Simulation summary

According to r2SCAN+rVV10, a freestanding sheet of Sc2Te3 (space group R-3m, No. 166) (1 layer) has a valence band maximum below the vacuum level of 5.5 eV.
According to RPBE, the (110) surface plane of InSb-I (6.8 Å film) (remark: doubtful: it includes the strain energy of another functional's geometry) has a surface formation energy of 0.3 J m-2.
According to DFT (r2SCAN), GeSi2C2Sn (space group P3m1) has a DOS within ~0.4 eV of EF of 0.091 states/eV per atom.
At the r2SCAN+D3(BJ) level, a sheet of rhombohedral Sb2Te3 (space group R-3m) (3 layers) shows a valence band maximum below the vacuum level of 4.7 eV.
At the DFT-PBE level, the (110) surface plane of half-Heusler HfNiSn (space group F-43m, No. 216) (4.3 Å film) shows a valence band maximum below the vacuum level of 4.1 eV.
According to DFT-PBE, Sn_Ga in LiGaTe2 (space group R3m, No. 160) (1 in 7) (remark: doubtful: it includes the strain energy of another functional's geometry) has an energy of substitution of 0.8 eV.
At the DFT (LDA) level, a freestanding sheet of PdNb2S6 (space group C2/m, No. 12) (2 layers) shows a work function Φ of 5.8 eV.
According to DFT (LDA), neutral Vac_O (3-fold site) in H2FeSO5 (space group C2/c, No. 15) (36-atom cell) has a net μ_spin per cell of 16 μB and a maximum atom-resolved spin moment of 3.604 μB.